Formula; Space group; Theory; Bulk elastic modulus [GPa]
ordered Ta₀.₅Nb₀.₅N; P3̄m1, no. 164; PET-OMAD-S (machine-learned potential); 305